Calculated properties

β-trisilicon tetranitride, vanadium at the silicon position, charge state +1, free-carrier scattering neglected, defect concentration 1 × 10²⁰ cm⁻³ by PBEsol (partly with r²SCAN force constants) + T-matrix and Boltzmann transport (remark: the same calculation in r2SCAN missed its lab check on dopants that give free carriers; the defect's scattering is probably a little low; this method makes the pure crystal's conductivity far too high) → mean defect scattering rate of 2 THz phonons 0.62 ns⁻¹, mean defect scattering rate of 3 THz phonons 5.5 ns⁻¹, mean defect scattering rate of 4 THz phonons 12 ns⁻¹, mean defect scattering rate of 6 THz phonons 98 ns⁻¹, mean defect scattering rate of 8 THz phonons 85 ns⁻¹, mean defect scattering rate of 12 THz phonons 69 ns⁻¹
θ-Al2O3 in C2/m, Mg on Al's site next to a vacancy of O, charge 0, spin 1/2, on the O site with 3 Al at a mean 1.83 Å and the Al site with 6 O at a mean 1.93 Å, about C1 symmetry, nucleus: Al with 3 O at 1.74 to 1.78 Å, with the most spin by HSE06 (remark: this charge is never the stable one; the isotropic part lacks core polarization) → smallest-magnitude principal value of the ²⁷Al hyperfine tensor 498 MHz, intermediate-magnitude principal value of the ²⁷Al hyperfine tensor 498 MHz, largest-magnitude principal value of the ²⁷Al hyperfine tensor 591 MHz
α-cristobalite SiO2(101) with 4.9 single silanols per nm², band of the bend of CH bonded to two C and Hf (mixed with the C-C stretch of CH bonded to two C and Hf; the 2nd highest in wavenumber of 4 such; 6 modes per cell) at the reacting site after the step O-H* + Hf(MeCp)2Me(OMe) → O-Hf(MeCp)2Me* + MeOH, 1.6 nm² cell by PBEsol (remark: such values missed their lab check in r2SCAN+rVV10; the product may have lower forms) → intensity-weighted band center in the harmonic approximation 1038 cm^-1
a-HfO2 with F coverage of 6.7 nm⁻², C atom (bonded to 2 O) of intact adsorbed CO2, adsorbed at an areal density of 0.84/nm² by PBEsol ΔSCF on r²SCAN+rVV10 geometries (remark: not checked against measurements; one small patch, and a learned potential made the glass; the surface is metastable, as it has a lower form; a bond of the surface opens; less sure, as electrons probably drifted into a level that the hole pulls down) → ΔBE(C 1s) vs. gas-phase CO2 (reference C bonded to 2 O) -0.82 eV
Al segregant at the O-terminated Rh(111)/SiO2(0001) coincidence interface (SiO2 as α-quartz), A = 0.81 nm² per solute, coincidence lattice of 13:4 surface meshes, azimuthal rotation 13.9°, SiO2 strained by -1.5% and -1.5% by RPBE (remark: the same calculation in r2SCAN missed its lab check; an idealized interface, with no sites tried inside the SiO2; may depend strongly on the coverage; the fracture surfaces are metastable; the bare oxygen-rich face may have a lower form) → free-surface minus interface segregation energy per solute atom (Rice-Wang, negative = embrittling), with the solute on the Rh fracture surface 2.32 eV
calcium-doped Hf0.5Zr0.5O2 in the polar Pca2_1 phase, Ca on 6.25% of cation sites with compensating V_O on 3.12% of O sites, (001)-oriented film at +2% epitaxial strain, biaxial, one Hf15Zr15Ca2O62 special quasirandom structure, uniform switching in which polar layers become spacers and vice versa by LDA (remark: not checked against measurements) → ferroelectric switching barrier 41.0 meV per formula unit, energy of the switched state relative to the initial state, with the dopant sites unchanged 34.2 meV per formula unit, c-axis spontaneous polarization, half the polarization change on switching 42.5 μC/cm²
pristine (2×2) adatom–rest-atom Si(111) slab after HCl adsorption at 5.9 per nm², A = 1.53 nm² per surface cell by r²SCAN+rVV10 (remark: a rebuilt layer, which a real surface needn't reach) → average Bader charge on added H atoms coordinated to 1 Si -0.65 e, average H–Si distance for added H with 1 bonded Si neighbours 1.486 Å
In-Ga-Zn oxide (amorphous, 1:4:1 metal atomic ratio), Ga atom (bonded to 4 O; 3.49 Å from the defect) at an O vacancy holding one H (charge -1; as H on metal; the missing O was bonded to 1 In and 2 Ga; nearest metals In at 1.8 Å, Ga at 1.8 Å, Ga at 2.4 Å, Ga at 3.2 Å and Ga at 3.3 Å) by HSE06 on r²SCAN geometries (remark: such values missed their lab check; a learned potential made the glass; metals trap two of the electrons, and in HSE06 such forms are almost never as stable as charge +1) → ⁷¹Ga C_Q 15.0 MHz
initially bare rutile SnO2(110), after replacing 2.3 O per nm² by S, reaction O(surface) + H2S(g) → S(surface) + H2O(g), 1.29 nm² cell by (RPA+rSE)@PBEsol//r²SCAN+rVV10 (remark: not checked against measurements; sensitive to the slab's thickness) → average reaction energy from zero to this coverage -0.36 eV
OH/H-terminated Ge(100)-(2×1) (one of each per dimer, all OH on the same side of the dimer row), band of the N-C stretch of CH3 bonded to N (mixed with the C-C stretch of CH3 bonded to C; the lower in wavenumber of 2 such; one mode per cell) at the reacting site after the step O-H* + Hf(NEtMe)4 → O-Hf(NEtMe)3* + HNEtMe, A_cell = 1.3 nm² by r²SCAN+rVV10 (remark: not checked against measurements; the product may have lower forms) → IR intensity per cell with the field normal to the surface 2.9 km/mol
hexagonal lanthanum(III) oxide in P-3m1, trigonal, B(i) center, ground-state configuration along the migration path by HSE06 (remark: a rival form or path lies close; not checked against measurements) → relaxation volume in charge state -1 with the Fermi level at the valence band maximum 25.4 Å³, relaxation volume of the defect with charge -1, electron chemical potential at the CBM 24.6 Å³
amorphous InGaZnO4 with 6.9 OH/nm², band of the bend of OH bonded to Ga (the lower in wavenumber of 2 such; one mode per cell) at the reacting site before the step O-HfCl3* + H2O → O-HfCl2(OH)* + HCl (earlier: HfCl4 binds at O-H and loses Cl as HCl), A_cell = 1.2 nm² by r²SCAN+rVV10 (remark: such values missed their lab check in r2SCAN+rVV10; one small patch, and a learned potential made the glass; other bonds also changed, which the equation doesn't show) → vibrational frequency in the harmonic approximation 841 cm^-1, harmonic wavenumber ν̃ of the deuterated analogue (D instead of H) 607 cm^-1
diamond (Fd-3m) with Sb_C defects at a concentration of 1.4×10²¹ cm⁻³ (site fraction 0.781%), periodic dopant array, charge state q = 0, cell fixed to the undoped r2SCAN lattice, local symmetry -43m by r2SCAN (remark: not checked against measurements) → average distance from Sb to its nearest neighbors 1.872 Å, displacement of the Sb atom from its ideal lattice site 0.00 Å, mean undoped-host bond length at the substitution site 1.541 Å
α-niobium(IV) oxide in I41/a, tetragonal, Ni(i) center by r2SCAN (remark: this charge state isn't settled) → nearest-neighbour Ni–O distance, charge state +6 1.86 Å, nearest-neighbour Ni–O distance, charge state +3 1.85 Å, nearest-neighbour Ni–O distance, charge state +2 1.84 Å, nearest-neighbour Ni–O distance, charge state 0 1.83 Å
Ir(111), with a quarter layer of O in fcc hollows (2×2), band of the antisymmetric Pt-C stretch of CH bonded to two C and Pt (mixed with the skeletal bend at CH bonded to two C and Pt; one mode per cell) at the reacting site after the step Pt(MeCp)Me3 → C9H15Pt* + H* (Pt(MeCp)Me3 dissociates at a C-H bond of the ring's methyl), A_cell = 1.0 nm² by PBEsol (remark: such values missed their lab check in r2SCAN+rVV10; the product may have lower forms) → vibrational frequency in the harmonic approximation 297 cm^-1
reaction Ru(Me-amd)2(CO)2* → Ru(Me-amd)(CO)2* + Me-amd* on Ru(10-15) precovered with 23.6 B per nm², 1.69 nm² cell, Me-amd: N,N'-dimethylacetamidinate by optB88-vdW//rev-vdW-DF2 (remark: this method puts whole depositions too far uphill; the search may have missed a lower arrangement of the layer) → ΔE_r (each adsorbed species calculated separately) -4.09 eV
Mo(C6H6)(CO)3* → Mo(C6H6)(CO)2* + CO* on Mo(110) precovered with 11.4 H atoms/nm², lateral cell area: 1.75 nm² by RPBE//rev-vdW-DF2 (remark: the barrier may be too high, as the path starts above the reactants' lowest state; only an estimate, as no saddle converged) → energy barrier for the surface reaction from the adsorbed initial state 0.87 eV, apparent activation energy relative to the gas-phase reactant -0.89 eV, difference in gas-referenced transition-state energy between the covered and clean surfaces (covered − clean) 1.24 eV
ZrSiO4 in I41/amd, P on Si's site, charge -1, atom: P with 3 O at 1.56 to 1.59 Å and 1 Si at 2.32 Å, part of the defect by PBEsol ΔSCF on r²SCAN geometries (remark: such values missed their lab check, which had only other elements) → P 2p BE shift referenced to the phosphorus-on-silicon defect with charge +1 -2.45 eV
complexation of aqueous [As(H3SiO4)(OH)2] by H4SiO4 to form [As(H3SiO4)2(OH)] with loss of H2O, ligand, in any protonation state: silicate by LC-ωPBE-D3(BJ)/SMD//B3LYP-D4 with no outer waters (remark: not checked against measurements, and ωB97M-V/SMD's mean absolute error on binding constants is 9.3 log units) → log_10 K (25 °C) -0.6
amorphous gallium zinc oxide with an atomic Ga:Zn ratio of 1:5, O atom (bonded to 2 Ga and 1 Zn; 3.64 Å from the defect) at interstitial H (charge -1; as H on metal; nearest metals Zn at 1.6 Å, Zn at 1.7 Å, Ga at 3.3 Å, Zn at 3.4 Å and Zn at 3.5 Å) by HSE06 on r²SCAN geometries (remark: such values missed their lab check; a learned potential made the glass; usually not the lowest form at this charge; includes a lasting rearrangement of the glass; the sign means little, as η is near 1) → oxygen-17 quadrupolar coupling C_Q -5.50 MHz
bare (110)-oriented copper surface, Cl atom (bonded to 2 Cu of the surface) of the adsorbed product of the step MoO2Cl2 → MoO2Cl* + Cl*, adsorbed at an areal density of 0.93/nm² by PBEsol ΔSCF on r²SCAN+rVV10 geometries (remark: not checked against measurements; not fully relaxed in its magnetic state; the product may have lower forms) → BE(Cl 2p3/2) + Φ(adsorbate-free surface) − BE(Cl 2p3/2, Cl bonded to Mo in MoO2Cl2 gas) -3.89 eV
sublimation Li2(hmds)2(C4H10O)2(s) → Li2(hmds)2(C4H10O)2(g) (C4H10O has SMILES CCOCC), molecular crystal, sp. gr. P-4n2, Z(primitive) = 2 by r²SCAN-D4//rev-vdW-DF2 (remark: the same calculation in rev-vdW-DF2 missed its lab check on differences between like compounds) → molar enthalpy of sublimation at T = 298 K 129.3 kJ mol⁻¹
hexagonal gallium(III) nitride, Fe(Ga)–B(Ga), charge 0, spin 5/2, about C1 symmetry, nucleus: Ga with 4 N at 1.95 to 1.96 Å, 3.24 Å from the atom with the most spin by HSE06 → C_Q(⁶⁹Ga) -2.19 MHz, EFG asymmetry (V_xx − V_yy)/V_zz 0.47, local spin population from Voronoi analysis 0.008 electrons, net s-electron spin within the atom's projector augmented-wave sphere 0.002 electrons, p-projected spin magnetization within the atom's PAW sphere 0.004 electrons, d contribution to the site's PAW-sphere spin magnetisation 0.003 electrons
interstitial H near the Al2SiO5/GaN(0001) interface, GaN side of interface 1 ((0001) Ga face, adjoining Al2SiO5), distance 1.8 Å, bonded neighbors 1 N for charge +1 and 1 Ga for charge -1 by HSE06 (remark: one site in one model; the H stays a proton, with its electrons on the stack's own atoms) → net spin magnetic moment in charge state 0 1 μ_B, shortest bond distance from the H atom, to a neighbouring N, charge state 0 1.053 Å, IAO partial charge on H (charge state 0) 0.21 e, max. Hirshfeld spin per atom (Ga, q = 0) 0.32 μ_B
fluorinated anatase TiO2(001) with 4.7 terminal F per nm², etch step HF(g) → F (on 1 Ti) + H (on 1 O), with the surface's Ti-F formed (HF splitting its H-F bond, starting over Ti and O), A = 1.28 nm² per surface cell by r²SCAN+rVV10 → interatomic F-H distance in the activated complex (bond cleaved by the reaction) 1.04 Å, ν_imag of the transition state (lower bound) 240 cm^-1
reactant complex (RC) for IrCl3 + HN(CH3)2 → Ir(N(CH3)2)Cl2 + HCl (protolysis, gas phase), S = 1 by PW6B95-D3(BJ)//ωB97X-D3(BJ) (remark: not checked against measurements; strong spin-orbit coupling is left out) → H − H(separated reactants) at 298 K -183.8 kJ mol⁻¹
bare WC(0001), ending in W, ordered monolayer of the carboxylic acid C7H6O2 (R-COOH → RCOO* + ½ H2, R = phenyl), 3.9 × 10¹⁴ molecules/cm², 2 per cell by rev-vdW-DF2 (remark: this kind of calculation missed its lab check; such changes were mostly too negative; a carboxylate has bent over, and binds through its carbon too; a ring has leant over, and binds through its carbons) → ΔΦ -1.43 eV
amorphous HfO2 on an amorphous In2O3 substrate, Hf atom (bonded to 5 O at 1.89 to 2.17 Å; 3.2 Å from the defect's centre; 2.2 Å into the amorphous HfO2 from the interface) at an O vacancy with 2 La in place of 2 Hf beside it (charge +2; 1.5 Å into the amorphous HfO2 from the interface) in a stack by HSE06 ΔSCF (remark: atoms' shifts narrowly missed their lab check; one small model of the interface; includes a wider rearrangement of the stack; the frozen core made Hf's shifts 21% too large in test molecules) → ΔBE(Hf 4f) vs. the interior mean of defect-free amorphous HfO2 0.04 eV
metallic rhodium in Fm-3m, cubic, decohesion at a (111) layer of interstitial fluorine atoms, fluorine sheet concentration 4.0/nm², equivalent to 1 in every 4 primitive planar cells, neutral supercell, split at an interlayer distance of 2.19 Å by PBEsol on rescaled r²SCAN geometries (remark: not checked against measurements; may be of another magnetic state) → segregation energy per F atom from the bulk to the relaxed fracture surface (negative for an embrittler) -5.65 eV, change in relaxed work of separation ΔW_sep/W_sep,0 relative to the pure crystal -74.6 %, energy per unit cross-sectional area to cleave into two relaxed surfaces 1.249 J/m²
aqueous conversion of [Sc(C2H4NO2)(OH)(H2O)4]⁺ (pentagonal bipyramidal, singlet, ligand bound by 1 amine N and 1 carboxyl O) to [Sc(C2H5NO2)(OH)2(H2O)3]⁺ (octahedral, singlet, ligand bound by 1 carboxyl O, protonated at amine N), balanced by liquid water; ligand, in any protonation state: glycinate by r²SCAN-D4/SMD//B3LYP-D4 with no outer waters (remark: not checked against measurements) → Gibbs energy change under standard-state conditions at 25 °C 1.9 kJ mol⁻¹
Hf-site Ge near the a-HfO2/a-SiO2 interface, 7-coordinated site (all O) in amorphous HfO2, 0.1 Å away from interface 2 by HISS (remark: one site in one model; includes a wider rearrangement of the stack; not converged with the cell's size; the same calculation in HSE06 missed its lab check) → effective correlation energy U (negative for negative-U behavior), charge state -1 -1.20 eV
gas-phase reaction Mn(C5Me5)2 → Mn(C5Me5) + C5Me5 by a collision-limit estimate on PBE0-D3(BJ) (remark: not checked against measurements; the functionals disagree widely) → log10 k_∞ (s⁻¹), upper bound, 200 °C -7.7, log10 k_∞ (s⁻¹), upper bound, 300 °C -2.6, log10 k_∞ (s⁻¹), upper bound, 400 °C 0.9